Task: estimate the PET-OMAD-S (machine-learned potential) result for CuAg3 [P6_3/mmc].
Answer: formation energy 0.1 eV/atom

Q: What does r²SCAN give for InAl3La4O4 [I4mm]?
A: The formation energy is -2.1 eV/atom.